Computed values

Co2CuGa4 [P4/mmm], (210) facet | r2SCAN | E_surf: 1.4 J m⁻²